Calculations on the gas-phase formation of Rh(OH)3F3 and HF from Rh(OH)2F4 and H2O by protonolysis with r2SCAN-D4//ωB97X-D3(BJ) (remark: the same calculation in ωB97M-V missed its lab check on transition metals' reaction enthalpies) yield a reaction enthalpy at 298 K of 28.5 kJ/mol. Calculations on the gas-phase reaction Mo(MeCp)(CO)(NO) + C6H5OH → MoH(OC6H5)(MeCp)(CO)(NO) (second reactant: a molecular model of a phenolic hydroxyl; surface modeled: an oxidised carbon mask, or a resist) with ωB97M-V//ωB97X-D3(BJ) (remark: not checked against measurements; the path may end in a higher isomer of the product) yield a reaction enthalpy at 298 K of -108.4 kJ/mol, a Gibbs energy of reaction at 100 °C and 1 bar of -37.5 kJ/mol, a Gibbs energy of reaction at 200 °C and 1 bar of -17.2 kJ/mol, a Gibbs energy of reaction at 300 °C and 1 bar of 3.0 kJ/mol and a Gibbs energy of reaction at 400 °C and 1 bar of 23.3 kJ/mol. With PW6B95-D3(BJ)//ωB97X-D3(BJ), we obtain for the gas-phase activation of HBr by Ir(acac)(CO) to give the oxidative-addition product IrH(acac)Br(CO) (acac: acetylacetonate) (remark: the same calculation in ωB97M-V missed its lab check on transition metals' reaction enthalpies) a reaction enthalpy at 298 K of -214.8 kJ/mol. With PBE0-D3(BJ)//ωB97X-D3(BJ), we obtain for the gas-phase protolysis Cu(hfac)(vtms) + HI → Cu(vtms)I + Hhfac (Hhfac: hexafluoroacetylacetone (enol), hfac: hexafluoroacetylacetonate, vtms: vinyltrimethylsilane, SiC5H12) (remark: the same calculation in ωB97M-V missed its lab check on transition metals' reaction enthalpies) a reaction enthalpy at 298 K of -16.6 kJ/mol. Calculations on the gas-phase protolysis Si(CH3)3(N(CH3)2) + CH3C(O)OH → Si(CH3)2(N(CH3)2)(OC(CH3)(O)) + CH4 with ωB97M-V//ωB97X-D3(BJ) yield a reaction enthalpy at 298 K of -120.4 kJ/mol, a Gibbs energy of reaction at 100 °C and 1 bar of -106.8 kJ/mol, a Gibbs energy of reaction at 200 °C and 1 bar of -102.7 kJ/mol, a Gibbs energy of reaction at 300 °C and 1 bar of -98.5 kJ/mol and a Gibbs energy of reaction at 400 °C and 1 bar of -94.2 kJ/mol. With ωB97M-V//ωB97X-D3(BJ), we obtain for the metathesis reaction GaH2F + SiH4 → GaH3 + SiH3F in the gas phase (remark: not checked against measurements) a reaction enthalpy at 298 K of -23.3 kJ/mol, a Gibbs energy of reaction at 100 °C and 1 bar of -22.9 kJ/mol, a Gibbs energy of reaction at 200 °C and 1 bar of -22.8 kJ/mol, a Gibbs energy of reaction at 300 °C and 1 bar of -22.6 kJ/mol and a Gibbs energy of reaction at 400 °C and 1 bar of -22.4 kJ/mol. Calculations on the gas-phase protolysis TaH3Cp2 + HCl → TaH3CpCl + CpH with PW6B95-D3(BJ)//ωB97X-D3(BJ) (remark: the same calculation in ωB97M-V missed its lab check on transition metals' reaction enthalpies) yield a reaction enthalpy at 298 K of 76.1 kJ/mol. With CCSD(T)//ωB97X-D3(BJ), we obtain for the metathesis reaction RhCl(CO)2 + Ga(CH3)3 → Rh(CH3)(CO)2 + Ga(CH3)2Cl in the gas phase (remark: not checked against measurements) a reaction enthalpy at 298 K of -8.3 kJ/mol. With PW6B95-D3(BJ)//ωB97X-D3(BJ), we obtain for the metathesis reaction Ti(CH3)Cl3 + SiH(CH3)3 → TiHCl3 + Si(CH3)4 in the gas phase (remark: not checked against measurements) a reaction enthalpy at 298 K of 17.4 kJ/mol. Calculations on the gas-phase ligand exchange MoF5 + Al(N(CH3)2)3 → Mo(N(CH3)2)F4 + Al(N(CH3)2)2F with r2SCAN-D4//ωB97X-D3(BJ) (remark: not checked against measurements) yield a reaction enthalpy at 298 K of -153.3 kJ/mol. With PBE0-D3(BJ)//ωB97X-D3(BJ), we obtain for the gas-phase formation of SiH(OCH3)3 and CH4 from SiH(CH3)(OCH3)2 and CH3OH by protonolysis a reaction enthalpy at 298 K of -107.6 kJ/mol. Calculations on the gas-phase ligand exchange BCl3 + Si(CH3)3(N(CH3)2) → BCl2N(CH3)2 + SiCl(CH3)3 with ωB97M-V//ωB97X-D3(BJ) (remark: not checked against measurements) yield a reaction enthalpy at 298 K of -123.1 kJ/mol, a Gibbs energy of reaction at 100 °C and 1 bar of -121.6 kJ/mol, a Gibbs energy of reaction at 200 °C and 1 bar of -121.5 kJ/mol, a Gibbs energy of reaction at 300 °C and 1 bar of -121.4 kJ/mol and a Gibbs energy of reaction at 400 °C and 1 bar of -121.4 kJ/mol. With PW6B95-D3(BJ)//ωB97X-D3(BJ), we obtain for the gas-phase oxidative addition Cu(hfac) + H2O → CuH(hfac)(OH) (hfac: hexafluoroacetylacetonate) (remark: the same calculation in ωB97M-V missed its lab check on transition metals' reaction enthalpies; a species has a lower, rearranged form) a reaction enthalpy at 298 K of 119.6 kJ/mol. Calculations on the gas-phase reaction PtF6 → PtF5 + F with CCSD(T)//PBE0-D3(BJ) (remark: not checked against measurements; spin-orbit coupling is treated only roughly) yield a reaction enthalpy at 298 K of 183.8 kJ/mol. Calculations on the gas-phase formation of In(CH3O)2(CH3) and CH4 from In(CH3O)(CH3)2 and CH3OH by protonolysis with PW6B95-D3(BJ)//ωB97X-D3(BJ) yield a reaction enthalpy at 298 K of -49.4 kJ/mol. Calculations on the gas-phase ligand exchange Rh(CH3)Cl2 + Al(CH3)3 → Rh(CH3)2Cl + Al(CH3)2Cl with CCSD(T)//ωB97X-D3(BJ) (remark: not checked against measurements; a large T1 diagnostic) yield a reaction enthalpy at 298 K of -115.4 kJ/mol. With CCSD(T)//ωB97X-D3(BJ), we obtain for the gas-phase insertion reaction of SiF2 with CrO2Cl2 giving CrO2(SiClF2)Cl (remark: the same calculation in ωB97M-V missed its lab check on transition metals' reaction enthalpies; a species has a lower, rearranged form) a reaction enthalpy at 298 K of -181.9 kJ/mol. With r2SCAN-D4//ωB97X-D3(BJ), we obtain for the gas-phase abstraction Sc(Me-amd)Cp2 + OH → Sc(CH3NC(CH3)NCH2)Cp2 + H2O (Me-amd: N,N'-dimethylacetamidinate) (remark: the same calculation in ωB97M-V missed its lab check on transition metals' reaction enthalpies) a reaction enthalpy at 298 K of -142.4 kJ/mol. With PBE0-D3(BJ)//ωB97X-D3(BJ), we obtain for the gas-phase formation of TiBrCl3 and HBr from TiBr2Cl2 and HCl by protonolysis (remark: the same calculation in ωB97M-V missed its lab check on transition metals' reaction enthalpies) a reaction enthalpy at 298 K of 1.3 kJ/mol. With ωB97M-V//ωB97X-D3(BJ), we obtain for the gas-phase oxidative addition of HBr to RhCl3 to form RhHBrCl3 (remark: this method missed its lab check on transition metals' reaction enthalpies; a ground state's spin is unsure; a species has a lower, rearranged form) a reaction enthalpy at 298 K of 40.8 kJ/mol, a Gibbs energy of reaction at 100 °C and 1 bar of 88.5 kJ/mol, a Gibbs energy of reaction at 200 °C and 1 bar of 101.1 kJ/mol, a Gibbs energy of reaction at 300 °C and 1 bar of 113.6 kJ/mol and a Gibbs energy of reaction at 400 °C and 1 bar of 126.0 kJ/mol. With PW6B95-D3(BJ)//ωB97X-D3(BJ), we obtain for the abstraction reaction Ni(TMEDA)Cl2 + O -> Ni(CH3N(CH3)CH2CHN(CH3)CH3)Cl2 + OH (gas phase) (tmeda: tetramethylethylenediamine) (remark: the same calculation in ωB97M-V missed its lab check on transition metals' reaction enthalpies; spin-contaminated) a reaction enthalpy at 298 K of -76.8 kJ/mol.